Simulation summary

Crystal	Space group	System	Functional	Remark	Result
bare Ru(0001)	-	reaction HfCp(NMe2)3 → C11H22HfN3* + H* (by C-H scission; HfCp(NMe2)3 = (cyclopentadienyl)tris(dimethylamido)hafnium) at a full inhibitor layer of C6H6 (bound by C6H6 → C6H6*; 2.5 per nm²), less one molecule per cell,, 1.57 nm² cell	optB88-vdW//r²SCAN+rVV10	not checked against measurements; the inhibitors move aside, over an unknown barrier	ΔE, separated reactants → adsorbed products -1.45 eV
the aqueous cleavage of the Si-N bond of Si(OH)3-NHBH2 (a cluster model of SiBN) by water (helped by H3PO4)	-	3 further explicit waters, etchant at 1 mol/L, direct path with no adduct	ωB97M-V/C-PCM//B3LYP-D4	this method missed its lab check; ωB97M-V's Si-N barriers are far below those from measured etch rates	Δ‡G at 25 °C (greatest increase from the reactants or any preceding local minimum) 94.1 kJ mol⁻¹; per-bond log10 TST rate (rate in s⁻¹) for 1 M etchant at T = 25 °C -3.7
nitrogen-on-oxygen substitutional defect in InGaZnO$_4$ (amorphous, 270 K/ps cooling)	-	at an O site originally bonded to Zn at 1.89 Å, Zn at 1.95 Å, Zn at 2.10 Å, In at 2.17 Å	r²SCAN	a learned potential made the glass; not checked against measurements, and a related check on crystals missed; one site in one model	transition level ε(+/-) measured from the VBM 0.53 eV
nitrogen-on-oxygen substitutional defect in amorphous indium-gallium-zinc oxide (In:Ga:Zn molar ratio of 1:3:2)	-	at an O site originally bonded to Ga at 1.79 Å, Zn at 1.94 Å, Zn at 2.10 Å, In at 2.41 Å	DD-PBE0	a learned potential made the glass; not checked against measurements, and a related check on crystals missed; a single hole may be bound too weakly; one site in one model; includes a lasting rearrangement of the glass	transition level ε(+/0) measured down from the CBM 1.31 eV; transition level ε(+/0) measured from the VBM 2.65 eV
dipolar dissociation (DD) of an isolated Ti(SiH$_3$)$_4$ molecule by electron impact to give SiH$_3$⁻ and isomerized Ti(SiH$_3$)$_3$⁺	-	-	B2GP-PLYP-D3(BJ)//ωB97X-D3(BJ)	not checked against measurements	thermochemical reaction threshold ΔE(0 K) 6.32 eV
monoclinic HfO2(001) on amorphous SiO2	-	O atom (bonded to 1 Si at 1.67 Å and 2 Hf at 2.12 to 2.32 Å; 3.0 Å from the defect's centre; 0.5 Å into the monoclinic HfO2 from the interface) at an O vacancy (charge 0; 1.8 Å into the monoclinic HfO2 from the interface) in a stack	PBEsol ΔSCF on HSE06 geometries	atoms' shifts narrowly missed their lab check; one small model of the interface	O 1s core-level shift (CLS) referenced to the same atom in the defect-free cell -0.04 eV; initial-state component of the O 1s CLS vs. the same atom in the defect-free cell 0.03 eV; final-state relaxation contribution to the O 1s BE shift vs. the same atom with no defect -0.07 eV
S-covered NiAl(110) at a coverage of 13.0 S atoms/nm², starting from the clean surface	-	0.92 nm² cell	r²SCAN+rVV10	a rebuilt layer, which a real surface needn't reach	average Bader charge, before surface modification, on surface Al atoms that receive 2 added S 1.51 e; final-state mean Bader charge of surface aluminum bonded to 2 added S 1.99 e; mean interatomic distance, prior to modification, along the Al–Ni back bonds that stay intact, for surface Al binding 2 added S 2.504 Å; ⟨d(Al–Ni)⟩ of the intact back bonds after modification for surface Al bonded to 2 of the added S atoms 2.620 Å
gaseous Si(NH2)3(NHSiCl2(CH2CH2CH3))	-	-	ωB97X-D3(BJ)	-	μ 3.24 D
amorphous indium gallium zinc oxide (In:Ga:Zn = 3:1:2 in atomic ratio) with interstitial hydrogen	-	mean over 9 sites with 2 In + 1 Zn around the hydroxyl's O	HSE06	a learned potential made the glass; not checked against measurements	lowest one-hop O–O proton transfer barrier, q = +1 0.76 eV
silicon (100)-(2×1) with a single hydrogen on each dimer atom, after adsorbing 1.7 HCl per square nanometre	-	reaction HCl(g) → HCl(surface, split or whole), 1.18 nm² cell	r²SCAN+rVV10	this method missed its lab check on metals; a rebuilt layer, which a real surface needn't reach	ΔE$_r$ averaged over coverage from 0 to this value -1.07 eV; average reaction energy from 0.8 per nm² to this coverage -1.08 eV
4H-SiC(0001) surface with each outermost Si atom capped by a single H	-	reaction Si-H* + SiMe3(NMe2) → Si-SiMe3* + HNMe2 (SiMe3(NMe2) = (dimethylamino)trimethylsilane), 0.98 nm² cell	rev-vdW-DF2//r²SCAN+rVV10	not checked against measurements; on the hexagonally stacked one of this polytype's two terraces	ΔE, separated reactants → adsorbed products 0.47 eV; ΔE, separated reactants → separated products 0.76 eV; E$_{des}$ of the gaseous product 0.29 eV
amorphous Ga-Zn oxide (Ga:Zn = 1:1)	-	Zn atom (bonded to 4 O; 3.39 Å from the defect) at interstitial H (charge -1; as H on metal; nearest metals Ga at 1.6 Å, Ga at 2.2 Å, Ga at 3.0 Å, Zn at 3.1 Å and Zn at 3.3 Å)	r²SCAN	not checked against measurements; a learned potential made the glass; usually not the lowest form at this charge; without the cell's charged background, about 0.2 eV higher per unit of positive charge; with the core hole its sign may differ	initial-state chemical shift of the Zn 1s binding energy from its mean in the defect-free film 0.32 eV; initial-state chemical shift of the Zn 1s XPS binding energy from the same atom's defect-free value 0.04 eV
cation-codoped polar orthorhombic Hf$_{0.5}$Zr$_{0.5}$O$_2$ containing La (6.25% of cation sites) and Ta (6.25% of cation sites)	-	(001) film at 0% biaxial strain, one quasi-random Hf14Zr14La2Ta2O64 cell	r²SCAN+rVV10	not checked against measurements	lattice parameter a 5.272 Å; unit-cell dimension along the b axis 5.079 Å; c-axis lattice constant 5.099 Å
adsorbate-free Mo(110)	-	band of the in-plane vibration of H bonded to three Mo (mixed with the up-and-down vibration of H bonded to three Mo; 2 modes per cell) at the reacting site after the step NH3 → NH2* + H* (NH3 dissociates at a bond to H), 1.1 nm² cell	PBEsol	such values missed their lab check in r2SCAN+rVV10; the product may have lower forms	intensity-weighted average harmonic wavenumber 817 1/cm
zinc-blende InP	F-43m	interstitial Mo	HSE06	a lower state may be missing; less sure for a partly filled d or f shell; this method missed its lab check	transition level ε(2+/+) measured from the VBM 0.49 eV; transition level ε(2+/+) measured down from the CBM 0.92 eV
Ga dangling bond (backed by three N) with added OH near the interface of Al2O3 on Al0.25Ga0.75N(0001)	-	0.8 Å into the Al0.25Ga0.75N from interface 1, the Ga face, (0001), of Al0.25Ga0.75N against Al2O3	r²SCAN	one site in one model; the site was built around H, so may be tight; a lower structure may be missing; the passivant also bonds to other atoms; not checked against measurements	passivation reaction energy (negative if exothermic) exchanging atoms with O2 molecules and H2 molecules (Fermi level at mid-gap of Al0.25Ga0.75N) -3.16 eV; passivation reaction energy (negative if exothermic) from H2O, releasing 1/2 H2 (Fermi level at mid-gap of Al0.25Ga0.75N) -0.67 eV